DFT results

formula & symmetry & method & remark & result \\
\hline
Ga2Ru2MnGe2 & I4_1 & r2SCAN & - & mean atomic volume 16.7 Å3/atom \\
PbCoZr & P-62m & r2SCAN & - & maximum on-site magnetic moment 1.41 μ_B; magnetisation μ_0M 0.00 T; absolute DOS spin polarization at E_F 0.0 %; FM stabilisation energy against the most favourable competing order -96 meV per magnetic atom \\
GaNi2O4 & Fd-3m & r2SCAN+U & - & net magnetic moment μ 0.43 Bohr magnetons per atom \\
Hf3Co3SbTe3 & R3m & r2SCAN+rVV10 & - & net magnetic moment μ 0.00 Bohr magnetons per atom \\
GdRh2GeSi & P4/nmm & r2SCAN & - & E_form -1.06 eV per atom \\
lithium beryllium phosphate (LiBePO4) & R3 & G₀W₀@r2SCAN & - & lowest direct r2SCAN+G0W0 bandgap 10.13 eV; difference between the direct and fundamental band gaps (G0W0 from r2SCAN) 0.11 eV \\
BaCuGa3N4 & Cm & r2SCAN & - & ρ_calc 6.65 g/cc; energy above the lowest-energy combination of other phases 209 meV per atom; cohesive energy 4.12 eV per atom \\
ordered Si3I3.5Br3.5 & P1 & PBEsol, on the structure from r2SCAN+D4, of the electrons alone & - & index of refraction (GGA-PBEsol) 1.958; PBEsol birefringence 0.077 \\
CuCa2O2F2 & I4/mmm & r2SCANh & - & calculated E_g 1.77 eV \\
Ba2NI & R-3m & PBE & - & mean atomic volume 32.3 Å3/atom \\
Mn2Bi2Tl3Cl13 & P1 & r2SCAN & the magnetic order is undecided & net magnetic moment μ 0.00 Bohr magnetons per atom \\
AlMnSi & P4/nmm & r2SCAN & - & E_form -0.28 eV per atom \\
NiCo4Y & P6/mmm & r2SCAN with spin-orbit coupling in second variation & - & orbital moment m_L of the most magnetic atom calculated with r²SCAN 0.107 μ_B \\
TaNSe & P4/nmm & r2SCAN+rVV10 & - & net magnetic moment μ 0.00 Bohr magnetons per atom \\
Pb2OF2 & P-3m1 & HSE06 & - & calculated smallest direct band-gap energy E_g,dir 2.50 eV \\
Zn2BeLi3As3 & P3m1 & r2SCAN & - & E_form -0.58 eV per atom \\
CoMg2O3 & Immm & r2SCAN+U & - & net magnetic moment μ 0.00 Bohr magnetons per atom \\
BaPtF4 & I4/mcm & G₀W₀@HSE06 & - & min. E_g^dir (G0W0, HSE06 start) 6.72 eV; difference between the lowest direct and fundamental band gaps (E_dir − E_g) from G₀W₀ on top of HSE06 0.00 eV \\
Ca3AsBr3 & Pm-3m & PBE & - & net magnetic moment μ 0.00 Bohr magnetons per atom \\
RhPSe & Pmn2_1 & HSE06 & - & calculated smallest direct band-gap energy E_g,dir 1.57 eV \\
GaPtGd & Pnma & r2SCAN & - & maximum on-site magnetic moment 7.08 μ_B; magnetisation μ_0M 0.00 T; absolute DOS spin polarization at E_F 0.0 %; FM stabilisation energy against the most favourable competing order -7 meV per magnetic atom \\
InPtMn6N2 & Fm-3m & r2SCAN & - & net magnetic moment μ 2.15 Bohr magnetons per atom \\
Ir2GaInS6 & Fdd2 & r2SCAN & - & E_form -0.60 eV per atom \\
LiCrVCl6 & Fdd2 & PBE & - & E_form -1.34 eV per atom \\